Q: What does HSE06 with PBEsol spin-orbit and vibrational shifts give for a crystal of Cu₂O grown at anion share 0.25 and a temperature of 1020 °C, with lithium doping of 10^19 per cm³?
A: The EA − EV is 0.145 eV.